Calculated properties

r2SCAN+rVV10 gives melt-quenched amorphous Si₀.₅Mg₀.₂₇Al₀.₂₃O₁.₆₁₅ (remark: a learned potential made the glass) a mass density ρm of 2.690 g/cm^3, a Young's modulus E of 93.3 GPa, a mean number of nearest neighbours around a cation of 4.28, a mean bond length of 1.791 Å and a per-atom formation energy of -3.02 eV/atom.